| Formula | Symmetry | Theory | Result |
|---|---|---|---|
| lithium manganese hafnium oxide Li$_{2}$MnHfO$_{4}$ | I$\bar{4}$m2 | r2SCAN+U shifted to the HSE06 gap | refractive index at 589 nm (across c) 1.96; refractive index at 589 nm (along c) 1.99 |
| C11H14BrKN4O2Pt | C2/m | r2SCAN+rVV10 shifted to the HSE06 gap | refractive index at 589 nm (at 9° from c) 1.64; refractive index at 589 nm (along b) 1.89; refractive index at 589 nm (nearly perpendicular to the bc plane) 1.90 |
| potassium sodium dysprosium chloride KNa$_{2}$DyCl$_{6}$ | R3 | r2SCAN+rVV10 shifted to the HSE06 gap | refractive index at 589 nm (across c) 1.65; refractive index at 589 nm (along c) 1.64 |
| C14H16N2 | P21/c | r2SCAN+rVV10 shifted to the HSE06 gap | refractive index at 589 nm (along b) 1.68; refractive index at 589 nm (at 37° from a) 1.83; refractive index at 589 nm (at 37° from c) 2.08 |
| radium aluminum oxide Ra$_{2}$Al$_{2}$O$_{5}$ | Ima2 | r2SCAN shifted to the HSE06 gap | refractive index at 589 nm (along a) 1.97; refractive index at 589 nm (along b) 1.94; refractive index at 589 nm (along c) 1.93 |
| BaFO$_{4}$Re | C2/m | r2SCAN shifted to the HSE06 gap | refractive index at 589 nm (at 21° from a) 1.75; refractive index at 589 nm (along b) 1.75; refractive index at 589 nm (at 29° from c) 1.78 |
| cesium barium cerium selenide Cs$_{2}$BaCeSe$_{4}$ | P2/m | r2SCAN+rVV10 shifted to the HSE06 gap | refractive index at 589 nm (at 34° from c) 2.51; refractive index at 589 nm (along b) 2.68; refractive index at 589 nm (at 17° from a) 2.97 |
| HgRb$_{2}$STe | P2$_{1}$/m | r2SCAN+rVV10 shifted to the HSE06 gap | refractive index at 589 nm (along c) 1.95; refractive index at 589 nm (perpendicular to the bc plane) 2.54; refractive index at 589 nm (along b) 3.20 |
| AlPSeZn | R3m | r2SCAN shifted to the HSE06 gap | refractive index at 589 nm (across c) 2.71; refractive index at 589 nm (along c) 2.75 |
| C$_{22}$H$_{12}$F$_{8}$N$_{6}$NiO$_{2}$ | P$\bar{1}$ | r2SCAN+rVV10 shifted to the HSE06 gap | refractive index at 589 nm (at 53° from b) 1.51; refractive index at 589 nm (at 11° from c) 2.07; refractive index at 589 nm (at 36° from a) 2.20 |
| C$_{13}$H$_{7}$Cl$_{2}$FO$_{2}$ | P2$_{1}$ | r2SCAN+rVV10 shifted to the HSE06 gap | refractive index at 589 nm (along b) 1.66; refractive index at 589 nm (at 39° from c) 1.84; refractive index at 589 nm (at 25° from a) 2.09 |
| N$_{3}$PTi | C2/c | r2SCAN shifted to the HSE06 gap | refractive index at 589 nm (at 9° from a) 3.11; refractive index at 589 nm (along b) 3.22; refractive index at 589 nm (nearly perpendicular to the ab plane) 3.51 |
| C$_{8}$H$_{16}$F$_{4}$O$_{2}$Te | P$\bar{1}$ | r2SCAN+rVV10 shifted to the HSE06 gap | refractive index at 589 nm (at 47° from b) 1.58; refractive index at 589 nm (at 32° from a) 1.61; refractive index at 589 nm (at 39° from c) 1.64 |
| C$_{15}$H$_{16}$BrNO$_{5}$ | P$\bar{1}$ | r2SCAN+rVV10 shifted to the HSE06 gap | refractive index at 589 nm (at 21° from a) 1.59; refractive index at 589 nm (at 35° from b) 1.77; refractive index at 589 nm (at 14° from c) 1.86 |
| rubidium sodium manganese bromide RbNaMnBr$_{4}$ | P2$_{1}$/m | r2SCAN+U+rVV10 shifted to the HSE06 gap | refractive index at 589 nm (along b) 1.74; refractive index at 589 nm (at 32° from c) 1.76; refractive index at 589 nm (at 49° from a) 1.76 |
| K$_{2}$Se$_{4}$Te | C2/m | r2SCAN+rVV10 shifted to the HSE06 gap | refractive index at 589 nm (nearly perpendicular to the bc plane) 3.15; refractive index at 589 nm (along b) 3.53; refractive index at 589 nm (at 7° from c) 3.87 |